Computed values

crystal  symmetry  case  theory  electronic density of states near the Fermi level (within about 0.4 eV) [states/eV per atom]
TaW4N5  P-6m2  neutral Ta antisite on the W site (site 2 of 2), 40-atom cell  DFT (r2SCAN)  0.417
In4N3P  P3m1  neutral P vacancy, 32-atom cell  v2-sregTM  0.110